First-principles data

| crystal | symmetry | method | result |
|---|---|---|---|
| InCuSeS | I2₁2₁2₁ | HSE06 | valence-band N_v*K* at the HSE06 level 1.4; smallest principal hole effective mass (HSE06) 0.89 m0; largest principal hole effective mass (HSE06) 0.90 m0; HSE06 minimum direct VB1–VB2 splitting near the VBM 0.01 eV; assured valence-band Fermi surface complexity factor N_v*K* from HSE06 1.4; assured DOS mass m_d* for holes from HSE06 1.09 m0 |
| Y5ZnTe4 | I4/m | r2SCAN | G-modulus 35 GPa; modulus of elasticity 87 GPa |
| CoNiO₃ | R3̄ | r2SCAN | ρ_calc 6.30 g cm⁻³; E_compound − E_competing phases -2 meV/atom; crystal binding energy relative to isolated atoms 4.78 eV per atom; N(E_F) 0.37 per eV per atom |
| Fe₂NdP₂ | I4/mmm | r2SCAN | ρ_calc 6.51 g cm⁻³; E_compound − E_competing phases 40 meV/atom; N(E_F) 0.39 per eV per atom |